* Sc2ZrSnO6 (P1): r2SCAN meta-GGA mean atomic volume 12.6 A^3/atom
* AgZn3O4 (P42/mnm): r2SCAN meta-GGA maximum local moment m_max 0.35 μ_B, saturation magnetization 0.00 T, ferromagnetic stabilization energy relative to the lowest competing magnetic order -47 meV per magnetic atom
* CuGe2Sb2 (P3): r2SCAN+rVV10 magnetization M 0.00 μB per atom
* K2Se2O7 (C2): r2SCAN meta-GGA mean atomic volume 18.8 A^3/atom
* Ti3TaFe2Ru6Ge4 (R-3m), double counting: fixed, bands: r2scan, kelvin: 600: r2SCAN+DMFT at 600 K with a fixed double counting, paramagnetic gap in the paramagnetic DMFT spectral function 0.0 eV, largest long-lived local moment of the paramagnet along a single axis from dynamical mean-field theory 0.69 μ_B, maximum instantaneous local moment along a single axis (DMFT) 1.74 μ_B
* Ba4Mn2TaSbO11F (I4mm): r2SCAN meta-GGA mean atomic volume 13.7 A^3/atom
* TiCoB4 (Pbam): r2SCAN meta-GGA heat of formation -0.53 eV atom⁻¹
* RbFe5Ti5F36 (P2/m): r2SCAN+U mean atomic volume 15.3 A^3/atom
* Li2Pb2S3 (C2/m): a photovoltaic cell's simulation (drift-diffusion, with HSE06's gap and AMSET on r2SCAN's bands) PV cell efficiency (lamp illumination) 3.8 %, FF under lamp light 54 %, Jsc/Pin under the lamp 292 mA/W, Voc under lamp light 0.24 V
* Ni2SnO4 (Fd-3m): r2SCAN+U magnetization M 0.00 μB per atom
* TaGe9 (P-31m): r2SCAN meta-GGA mean atomic volume 19.8 A^3/atom
* Sr2CaSe (P4/nmm): DFT (PBEsol) magnetization M 0.09 μB per atom
* FeCoAl4 (I41/amd): r2SCAN meta-GGA mean atomic volume 12.6 A^3/atom
* WFeB (Pnma), NM calculation: r2SCAN meta-GGA heat of formation -0.19 eV atom⁻¹
* ZrTi2Nb (Fm-3m): r2SCAN meta-GGA bulk modulus B 108 GPa
* ZrFe2Si2 (I4/mmm), double counting: fixed, bands: r2scan, kelvin: 600: r2SCAN+DMFT at 600 K with a fixed double counting, paramagnetic gap in the paramagnetic DMFT spectral function 0.0 eV, DMFT mass enhancement 1.30, γ per formula unit (DMFT) 8.5 mJ/(mol K²), largest long-lived local moment of the paramagnet along a single axis from dynamical mean-field theory 0.19 μ_B, maximum instantaneous local moment along a single axis (DMFT) 1.62 μ_B
* MoAsO4 (Cc): r2SCAN+U maximum local moment m_max 1.64 μ_B, saturation magnetization 0.00 T, ferromagnetic stabilization energy relative to the lowest competing magnetic order -46 meV per magnetic atom
* CaY2NiO5 (P21/c): r2SCAN+U magnetization M 0.00 μB per atom
* Zr4MnSi (P4/mcc), (221) surface: r2SCAN meta-GGA work function φ 3.70 eV
* YMoB4 (Pbam): HSE06 hybrid DFT theoretical direct band gap 0.64 eV [experimental value: band gap = 0.28 eV (resistivity vs temperature)]
* Hf3IrC2 (P63/mmc): r2SCAN meta-GGA shear elastic modulus 117 GPa, E-modulus 297 GPa
* Nb5N4 (R-3m): r2SCAN meta-GGA calculated density 8.19 g/cm3, energy above the convex hull of competing phases 153 meV/atom, energy of cohesion 6.79 eV atom⁻¹, electronic density of states at the Fermi level N(EF) 0.64 per eV per atom
* Pd9Pb (Cmmm), u: 4.5, double counting: fixed, bands: r2scan, kelvin: 600: r2SCAN+DMFT at 600 K with U = 4.5 eV and a fixed double counting relative DMFT spectral weight of the magnetic ions at the poorer gap edge (taken as 0 for no gap or a gap set by a wide band) 0.00 %
* Mn4CuGe (P4/mmm), (001) slab: r2SCAN meta-GGA surface energy σ 1.10 J/m²